Computed values

According to PBE+D3, a free-standing 2D crystal of Bi2Te2Se (+0.75% in-plane biaxial strain) has an electron effective mass of 0.09 m_0.
At the PBE+D3(BJ) level, SnSSe (#8) ((001) in-plane biaxial strain of +1.6%) shows an orientationally averaged effective hole mass (harmonic average) of 0.559 m_0, a total energy per atom referenced to zero strain of 4.631 meV per atom and an average in-plane stress (σ_xx + σ_yy)/2 (tensile > 0) of 1.897 GPa.
According to GGA-PBEsol, Ge5Si (#44) has an orientationally averaged effective hole mass (harmonic average) of 0.061 m_0.
At the GGA-PBE level, RuMnS4 (Cmmm) (remark: not the ground state) shows a ΔH_f of -0.30 eV per atom.